We ran r2SCAN+rVV10 on a free-standing (-101) slab of monoclinic (P21/c) Hf0.5Zr0.5O2 with 8 cation layers (plane-by-plane Hf/Zr ordering, uncovered surfaces) (remark: not checked against measurements) and found that its surface stress component parallel to the 5.21 Å lattice vector (positive = tensile) is -3.57 N/m, its surface stress ⊥ 5.21 Å cell edge (+ tensile, − compressive) is 1.73 N/m and its magnitude of the surface stress f_xy (x along the 5.21 Å cell edge) is 0.02 N/m.